Computed values

According to r2SCAN+rVV10, polar orthorhombic (Pca21) ZrO2 with Sr on 6.25% of the cation sites and compensating vacancies on 3.12% of the O sites ((001) film at 0% biaxial strain, one quasi-random Zr30Sr2O62 cell) has a mean Bader charge of Sr of 1.60 e, a mean Bader charge of Zr of 2.68 e and a mean Bader charge of O of -1.35 e.

At the r2SCAN+rVV10 level, polar o-HfO$_{2}$ with 3.12% of the cations replaced by Sr and 1.56% of the O sites left vacant as compensation (clamped to the polar phase's (001) plane at +3% biaxial strain, in its own lowest orientation, one quasi-random Hf31SrO63 cell) shows a mean Bader charge of Sr of 1.60 e, a mean Bader charge of Hf of 2.73 e and a mean Bader charge of O of -1.37 e.

According to r2SCAN+rVV10, polar o-Hf$_{0.5}$Zr$_{0.5}$O$_{2}$ with 3.12% of the cations replaced by Sr and 1.56% of the O sites left vacant as compensation ((001) film at +3% biaxial strain, one quasi-random Zr16Hf15SrO63 cell) has a mean Bader charge of Sr of 1.60 e, a mean Bader charge of Hf of 2.73 e, a mean Bader charge of Zr of 2.69 e and a mean Bader charge of O of -1.36 e.